Computed values

AlN, yttrium incorporated on the aluminum sublattice neighboring carbon incorporated on the nitrogen sublattice, charge 0, spin 1/2, about C3v symmetry, nucleus: Al with 4 N at 1.90 to 1.92 Å, 2.73 Å from the atom with the most spin by DD-PBE0 on HSE06 geometries -> quadrupole coupling eQVzz/h of ²⁷Al 2.96 MHz, net spin on the atom (in its Voronoi cell) 0.006 electrons
alpha-Al2O3 in R-3c, Mn on Al's site, charge -1, spin 5/2, about C3 symmetry, nucleus: Al with 6 O at 1.90 to 1.93 Å, 2.76 Å from the atom with the most spin by PBEsol on HSE06 geometries -> quadrupole coupling eQVzz/h of ²⁷Al 1.19 MHz, net spin on the atom (in its Voronoi cell) 0.001 electrons